A15 trimolybdenum silicide (space group Pm-3n)
functional: PBE
near-Fermi-level density of states (DOS, window half-width ≈ 0.4 eV): 0.496 states/eV per atom

trigonal CdHg2SeTe2(11-20) slab (space group P3m1), 6.9 Å thick
functional: MACE-MPA-0 (machine-learned potential)
surface energy γ: 0.13 J/m²

Mg5ZnO6 (space group P2/m), Sb substituting for Zn, 1 in 4
functional: PBE
unit-cell edge length a: 5.291 angstrom
unit-cell parameter b: 3.047 angstrom
c: 7.508 angstrom
mean dopant-site bond length (CN = 6): 2.297 angstrom
volumetric strain based on volume per atom: 4.198 %

4H-germanium(0001) slab, H-capped slab of thickness 6.7 Å
functional: HSEsol
theoretical min. direct gap: 1.235 eV

CaMgF4 (space group P4/mmm), Sc substituting for Ca, 1 in 4
functional: MACE-MPA-0 (machine-learned potential)
energy of substitution: 0.72 eV

monoclinic NaAgCl2 (space group P2/m), substitutional tellurium on the chlorine site (site 3 of 4), sublattice concentration 1/12
functional: PBE
unit-cell edge length a: 7.248 angstrom
unit-cell parameter b: 3.923 angstrom
c: 10.03 angstrom
mean dopant-site bond length (CN = 6): 2.909 angstrom
volumetric strain based on volume per atom: 5.142 %

orthorhombic CoIr3 (space group Imm2)
functional: PBE
near-Fermi-level density of states (DOS, window half-width ≈ 0.4 eV): 1.135 states/eV per atom
spin polarisation in the vicinity of the Fermi level: -7.52 %
maximum atom-resolved spin moment: 1.912 μ_B
polarization-averaged intraband plasma energy: 5.939 eV
ρ × λ (directional average): 6.573 10⁻¹⁶ Ω m²
alloy formation energy referenced to the P63/mmc phases of cobalt and iridium: -38.17 meV per atom

orthorhombic Ge2Si(100) slab (space group Imma), H-capped slab of thickness 5.9 Å
functional: PBEsol
excess energy per unit surface area vs. the bulk and free H2 molecules: 0.294 J/m²